DD-PBE0 on HSE06 geometries gives the P(Ge)-Al(Ge) complex in α-quartz GeO₂ (P3₁21) (charge +1, spin 1/2, about C1 symmetry, nucleus: Ge with 4 O at 1.73 to 1.75 Å, 3.99 Å from the atom with the most spin) (remark: HSE06, which gave the structure, may spread the hole too far) a quadrupole coupling eQVzz/h of ⁷³Ge of 14.5 MHz and a net spin on the atom (in its Voronoi cell) of -0.001 electrons.
DD-PBE0 on HSE06 geometries gives the Ge(Al)-Ca(Al) complex in α-Al₂O₃ (R3̄c) (charge -1, spin 1/2, about C3 symmetry, nucleus: Ge with 6 O at 2.02 to 2.05 Å, part of the defect and with the most spin) (remark: this charge is never the stable one) a quadrupole coupling eQVzz/h of ⁷³Ge of 5.71 MHz and a net spin on the atom (in its Voronoi cell) of 0.408 electrons.
DD-PBE0 on HSE06 geometries predicts that the Ti(Al)-Ge(Al) complex in w-AlN (charge -1, spin 1/2, about Cs symmetry, nucleus: Ge with 3 N at 1.96 to 1.98 Å and 1 Ti at 2.62 Å, part of the defect, 2.62 Å from the atom with the most spin) has a quadrupole coupling eQVzz/h of ⁷³Ge of 68.1 MHz and a net spin on the atom (in its Voronoi cell) of 0.029 electrons.